1. amorphous HfO2 with 6.7 OH/nm², reaction O-H* + Y(MeCp)3 → O-Y(MeCp)2* + MeCpH (Y(MeCp)3 = tris(methylcyclopentadienyl)yttrium) at a full inhibitor layer of (dimethylamino)trimethylsilane (bound by SiMe3(NMe2) + H* → SiC3H9* + C2H7N; 2.5 per nm²), supercell area 1.19 nm², p_gas = 10 Pa: transition-state theory on rev-vdW-DF2//r2SCAN+rVV10 (remark: not checked against measurements; a surface atom is drawn up, over an unknown barrier; an unconfirmed saddle; one patch of a glass that a learned potential made; with estimated vibrations) Arrhenius activation energy of the reaction from the adsorbed state at 250 °C 2.37 eV, log10 k_fwd (k_fwd in s⁻¹, adsorbed reactant) at 250 °C -11.8, log kb (base 10, backward reaction, s⁻¹) at 250 °C 7.3, log10 of the reactive sticking probability at 250 °C -23.8
2. amorphous SiO2 with 4.1 OH/nm², reaction O-H* + Ru(EtCp)(NC4H4) → O-Ru(EtCp)* + pyrrole (Ru(EtCp)(NC4H4) = (ethylcyclopentadienyl)(pyrrolyl)ruthenium) at a full inhibitor layer of (dimethylamino)trimethylsilane (bound by SiMe3(NMe2) + H* → SiC3H9* + C2H7N; 2.8 per nm²), less one molecule per cell,, supercell area 1.45 nm², p_gas = 10 Pa: transition-state theory on ωB97M-V//r2SCAN+rVV10 (remark: not checked against measurements; from a constrained structure, not a true saddle; one patch of a glass that a learned potential made; the slab has a lower form; the top may be a constrained point on the way into the layer; with estimated vibrations) Arrhenius activation energy of the reaction from the adsorbed state at 250 °C 1.18 eV, log10 k_fwd (k_fwd in s⁻¹, adsorbed reactant) at 250 °C 0.5, log kb (base 10, backward reaction, s⁻¹) at 250 °C 6.1, log10 of the reactive sticking probability at 250 °C -10.7
3. bare Ru(0001), tetrakis(dimethylamido)hafnium adsorbed on a full inhibitor layer of phenol (bound by phenol → C6H5O* + ½ H2; 2.5 per nm²), less one molecule per cell,, 1.57 nm² cell, gas at 10 Pa: transition-state theory on optB88-vdW//r2SCAN+rVV10 (remark: not checked against measurements; with estimated vibrations) log10 θeq of the intact molecule at 250 °C, neglecting reactions -4.5
4. bare (111) face of copper, reaction Ru(dmpd)2 → Ru(dmpd)* + dmpd* (Ru(dmpd)2 = bis(2,4-dimethylpentadienyl)ruthenium), A = 1.48 nm² per cell: RPBE//r2SCAN+rVV10 (remark: r2SCAN+rVV10 missed its lab check on barriers; from a constrained structure, not a true saddle) activation energy from the adsorbed state 2.79 eV, ΔETS (vs. separated reactants) 3.44 eV
5. clean TiN(100), reaction GaMe3 → C3H8Ga* + H* (by C-H scission, on the surface's metal atoms; GaMe3 = trimethylgallium) at a full inhibitor layer of aniline (bound by aniline → C6H6N* + ½ H2; 4.5 per nm²), A = 1.78 nm² per cell: r2SCAN+rVV10 (remark: not checked against measurements; other bonds change too) reaction energy from the separated reactants to the adsorbed products 1.28 eV
6. bare (110) face of tungsten, reaction Mo(PhEt)2 → C16H19Mo* + H* (by C-H scission; Mo(PhEt)2 = bis(ethylbenzene)molybdenum) at a full inhibitor layer of aniline (bound by aniline → C6H6N* + ½ H2; 2.7 per nm²), less one molecule per cell,, supercell area 1.48 nm², p_gas = 10 Pa: transition-state theory on rev-vdW-DF2//r2SCAN+rVV10 (remark: not checked against measurements; crowded by its periodic images; with estimated vibrations) log10 k_fwd (k_fwd in s⁻¹, adsorbed reactant) at 250 °C 11.7
7. bare (110) face of molybdenum, reaction WCl5 → WCl4* + Cl*, A = 1.12 nm² per cell: r2SCAN+rVV10 (remark: this method missed its lab check on barriers; a lower path may exist; a structure isn't fully relaxed) activation energy from the adsorbed state 0.02 eV, ΔETS (vs. separated reactants) -6.03 eV
8. amorphous Si3N4 with 4.3 F and 4.3 NH per nm², reaction Ru(dmbd)(CO)3 → RuC9H10O3* (in which the surface's Si-N bond parts; Ru(dmbd)(CO)3 = tricarbonyl(2,3-dimethylbutadiene)ruthenium), 1.16 nm² cell, gas at 10 Pa: transition-state theory on optB88-vdW//r2SCAN+rVV10 (remark: r2SCAN+rVV10 missed its lab check on sticking probabilities; its edge-sharing tetrahedra may be unusually reactive; one patch of a glass that a learned potential made; the product can fall back, so it assumes a further step that takes 1 s; the slab has a lower form; with estimated vibrations) log10 of the net rate per site in s⁻¹ at 150 °C, for this reaction in the absence of competing ones -16.3, log10 of the net rate per site in s⁻¹ at 250 °C, for this reaction in the absence of competing ones -13.7, log10 of the net rate per site in s⁻¹ at 350 °C, for this reaction in the absence of competing ones -12.1, log10 of the net rate per site in s⁻¹ at 450 °C, for this reaction in the absence of competing ones -12.2
9. unpassivated (010)-oriented NiSi (Pnma axes, with b the smallest lattice constant), reaction Hf(NEtMe)4 → HfC9H24N3* + C3H8N* (Hf(NEtMe)4 = tetrakis(ethylmethylamido)hafnium), A = 2.26 nm² per cell: RPBE//r2SCAN+rVV10 (remark: r2SCAN+rVV10 missed its lab check on barriers; the slab has a lower form) activation energy from the adsorbed state -0.05 eV, ΔETS (vs. separated reactants) 0.89 eV
10. w-CoO(0001) with a bridging OH density of 5.7 × 10¹⁴ cm⁻² (Co native oxide model), reaction MoCl5 → MoCl4* + Cl* at a full inhibitor layer of butylphosphonic acid (bound by BuPO3H2 → PC4H10O3* + H*; 2.8 per nm²), less one molecule per cell,, supercell area 1.40 nm², p_gas = 10 Pa: transition-state theory on r2SCAN+rVV10 (remark: not checked against measurements; from a constrained structure, not a true saddle; its electronic state is in doubt; with estimated vibrations) Arrhenius activation energy of the reaction from the adsorbed state at 400 °C 0.17 eV, log10(ν / s⁻¹) of the reaction out of the adsorbed state at 400 °C 13.2, log10 k_fwd (k_fwd in s⁻¹, adsorbed reactant) at 400 °C 11.9, base-10 logarithm of the per-site forward rate in s⁻¹ at 400 °C, assuming no reverse reaction 4.1
11. OH-terminated disordered RuO2 layer on Ru(0001) at 3.8 OH/nm², modelling native ruthenium oxide, reaction Zr(NMe2)4 → C8H23N4Zr* + H* (by C-H scission; Zr(NMe2)4 = tetrakis(dimethylamido)zirconium), supercell area 1.57 nm², p_gas = 10 Pa: transition-state theory on rev-vdW-DF2//r2SCAN+rVV10 (remark: this method missed its lab check on sticking probabilities; includes a change of the surface's moments; includes a rearrangement of the surface; its electronic state is in doubt; one patch of a glass that a learned potential made; with estimated vibrations) log10 k_fwd (k_fwd in s⁻¹, adsorbed reactant) at 250 °C -1.1
12. amorphous InGaZnO4 with 6.9 OH/nm², reaction Ru(PhEt)(Et-chd) → Ru(PhEt)* + Et-chd (Ru(PhEt)(Et-chd) = (1-ethyl-1,4-cyclohexadiene)(ethylbenzene)ruthenium), supercell area 1.16 nm², p_gas = 10 Pa: transition-state theory on optB88-vdW//r2SCAN+rVV10 (remark: r2SCAN+rVV10 missed its lab check on sticking probabilities; a lower path may exist; crowded by its periodic images; one patch of a glass that a learned potential made; the saddle may be that of another motion; the slab has a lower form; with estimated vibrations) Arrhenius activation energy of the reaction from the adsorbed state at 250 °C 1.53 eV, log10 k_fwd (k_fwd in s⁻¹, adsorbed reactant) at 250 °C -1.3